Computed values

DFT (PBE) gives the (100) NbTa$_5$ surface [P2/m] (11.3 Å thin film) a work function of 3.45 eV. DFT (PBE) gives AlGaAsSb [Pm] a bulk modulus of 55 GPa. DFT (PBEsol) gives the (10$\bar{1}$0) GaZnAu surface [P$\bar{6}$2m] (6.3 Å thin film) a surface energy of 0.92 J/m2. AM05 gives ZrSiC2 [Cm] (remark: doubtful: it includes the strain energy of another functional's geometry) an energy of formation of -0.01 eV/atom. DFT (PBEsol) gives Al$_6$Ag [C2/m] a shortest distance between two atoms of 2.759 Å. PET-OMat-S (machine-learned potential) predicts that GaInTe$_5$ [I$\bar{4}$] has a volume of 35.7 Å³/atom. DFT (PBEsol) gives ZnHg3S4 [P-43m] an energy of mixing from HgS and ZnS in the F-43m structure of 12.94 meV/atom. DFT-LDA gives NiPtF$_4$ [Cmmm] a computed gap between filled and empty levels of 0.000 eV.